Simulation summary

- CuAlSnSe4 [I-4]: HSE06 + spin-orbit coupling undoped conductivity over relaxation time (900 K) 0.00043 ×10¹⁸ per Ω m s
- NdPdAs [P63/mmc]: r²SCAN + spin-orbit coupling (remark: The undoped crystal's own electrons and holes change the coefficient by 10 μV/K or more up to 10²⁰ per cm³ at 300 K, up to 10²¹ at 600 K and up to 10²¹ at 900 K, and the second set's often at heavier doping and lower temperature too. Those values, of which some even have their sign reversed, hang on the overlap, and on giving electrons and holes the same relaxation time. r2SCAN can close a real gap. In the DFT code and without spin-orbit coupling, HSE06 gives these bands no gap) undoped conductivity over relaxation time (300 K) 78 ×10¹⁸ per Ω m s, undoped conductivity over relaxation time (600 K) 82 ×10¹⁸ per Ω m s, undoped conductivity over relaxation time (900 K) 90 ×10¹⁸ per Ω m s
- Al2SbP [P-4m2]: HSE06 + spin-orbit coupling undoped conductivity over relaxation time (a, 600 K) 0.00013 ×10¹⁸ per Ω m s, undoped conductivity over relaxation time (a, 900 K) 0.0079 ×10¹⁸ per Ω m s, undoped conductivity over relaxation time (c, 600 K) 0.00012 ×10¹⁸ per Ω m s, undoped conductivity over relaxation time (c, 900 K) 0.0072 ×10¹⁸ per Ω m s
- silver sulphide [P212121]: r²SCAN + spin-orbit coupling (remark: The undoped crystal's own electrons and holes change the coefficient by 10 μV/K or more up to 10²⁰ per cm³ at 300 K, up to 10²⁰ at 600 K and up to 10²⁰ at 900 K, and the second set's often at heavier doping and lower temperature too. Those values, of which some even have their sign reversed, hang on the overlap, and on giving electrons and holes the same relaxation time. r2SCAN can close a real gap. HSE06 gives these bands a gap of 0.11 eV) undoped conductivity over relaxation time (c, 300 K) 2.6 ×10¹⁸ per Ω m s, undoped conductivity over relaxation time (c, 600 K) 5.1 ×10¹⁸ per Ω m s, undoped conductivity over relaxation time (c, 900 K) 7.9 ×10¹⁸ per Ω m s